DFT results

We ran DFT-r2SCAN on BaSrPt2As2 (space group P-3m1, #164) and found that its out-of-plane (c-axis) ρλ product is 66.80 10⁻¹⁶ Ω m². We ran DFT-PBEsol on HfPd3Zn2 (space group P4/mmm, #123) (lattice parameters set to NbPd3Zn2 values) and found that its out-of-plane (c-axis) ρλ product is 11.92 10⁻¹⁶ Ω m². When KCo2As2 (space group I4/mmm, #139) is calculated with DFT-PBEsol, the out-of-plane (c-axis) ρλ product is 79.13 10⁻¹⁶ Ω m². We ran DFT-PBEsol on HfTa2W3 (space group P-3m1, #164) (lattice parameters set to TiTa2W3 values) and found that its out-of-plane (c-axis) ρλ product is 6.835 10⁻¹⁶ Ω m². When HfGeAs (space group P4/nmm, #129) is calculated with DFT-r2SCAN, the out-of-plane (c-axis) ρλ product is 46.92 10⁻¹⁶ Ω m². When MoAgPt (space group I4mm, #107) (lattice parameters set to MoRhPt values) is calculated with DFT-r2SCAN, the out-of-plane (c-axis) ρλ product is 14.47 10⁻¹⁶ Ω m². When IrAl (space group P3m1) is calculated with DFT-PBEsol, the out-of-plane (c-axis) ρλ product is 16.71 10⁻¹⁶ Ω m². We ran DFT-PBEsol on TaSi2 (space group P4/nmm, #129) (lattice parameters set to TaGe2 values) and found that its out-of-plane (c-axis) ρλ product is 24.19 10⁻¹⁶ Ω m². When ZrCo2P2 (space group P-3m1, #164) is calculated with DFT-r2SCAN, the out-of-plane (c-axis) ρλ product is 8.848 10⁻¹⁶ Ω m². When In3Ge (space group I4/mmm) is calculated with DFT-r2SCAN, the out-of-plane (c-axis) ρλ product is 6.501 10⁻¹⁶ Ω m². When TiVGe (space group I4/mmm, #139) is calculated with DFT-r2SCAN, the out-of-plane (c-axis) ρλ product is 15.37 10⁻¹⁶ Ω m². When LaCu2GeSi (space group I4mm, #107) is calculated with DFT-r2SCAN, the out-of-plane (c-axis) ρλ product is 13.62 10⁻¹⁶ Ω m².